Compound & Space group & Case & Theory & Density of states within about 0.4 eV of the Fermi level [states/eV per atom] \\
\hline
Sr$_{4}$RhAu intermetallic & P4/mmm & - & r2SCAN & 0.392 \\
MoPt6Pd & P4/mmm & - & HSE06 & 0.685 \\
Nb$_{6}$RuIn intermetallic & Pm$\bar{3}$ & Cu replacing Ru (CuRu), 1 of 4 replaced & r2SCAN+SOC & 0.852 \\
Y$_{3}$TiGa$_{12}$ intermetallic & P4/mmm & - & MS0 & 0.401 \\
hafnium nitride Hf$_{4}$N & Cmmm & - & HSE06 & 0.329 \\
Ba$_{3}$Zn$_{4}$Ga$_{2}$ intermetallic & C2/m & - & HSE06 & 0.612 \\
strontium lanthanum silicide Sr$_{3}$La$_{3}$Si$_{4}$ & C2 & neutral Si vacancy (VSi) (site 2 of 3), 30 atoms/cell & HSE06 & 0.393 \\
Co4InSe8 & I-4m2 & S substituting for Se (3-fold site), 1 in 16 & r2SCAN & 0.555 \\
La3AuAl3Si2 & P31m & - & r2SCAN & 0.438 \\
Ni3Sb & Pm-3n & Bi substituting for Sb, 1 in 8 & HSE06 & 0.580 \\
nickel indium carbide Ni$_{6}$In$_{2}$C & P4/mmm & neutral Ni vacancy (VNi) (12-fold site), 36 atoms/cell & LDA & 0.629 \\
Zr$_{4}$PtGa intermetallic & I422 & Hf replacing Zr (HfZr), 1 of 16 replaced & rev-vdW-DF2 & 1.079 \\